compound & system & method & remark & result \\
\hline
otherwise H-covered Si(001)-2×1, with its top three layers of Ge & reaction Cl* + H* → HCl(g) (recombinative desorption; both atoms leave one Ge atom) with both atoms from the first of two neighbouring top atoms that aren't dimerised (GeH-Cl and GeH-H), 2.36 nm² surface cell & RPBE//r2SCAN+rVV10 & not checked against measurements & reaction energy to the separated products 0.72 eV; pre-desorption reaction energy (to adsorbed products) 0.68 eV; energy cost of desorbing the gaseous product from the surface 0.04 eV \\
the reaction Ti(N(CH3)2)2* → Ti(N(CH3)2)* + N(CH3)2* on Si-terminated C54-TiSi2(111) & - & optB88-vdW//rev-vdW-DF2 & this method puts whole depositions too far uphill & ΔE$_{rxn}$ (species adsorbed separately) 0.01 eV \\
CH$_{3}$C(CH$_{3}$)O* → CH$_{3}$CCH$_{3}$* + O* step on the Al-terminated γ-TiAl(110) slab & - & optB88-vdW//rev-vdW-DF2 & not checked against measurements & ΔE$_{rxn}$ (species adsorbed separately) -0.91 eV \\
clean Mo(110) & reaction ZnEt2 → ZnEt* + Et* (ZnEt2 = diethylzinc) at a full inhibitor layer of (dimethylamino)trimethylsilane (bound by SiMe3(NMe2) → SiC5H14N* + ½ H2; 2.0 per nm²), 1.54 nm² supercell & rev-vdW-DF2//r2SCAN+rVV10 & not checked against measurements; the inhibitors move aside, over an unknown barrier & ΔE, separated reactants → adsorbed products -1.52 eV \\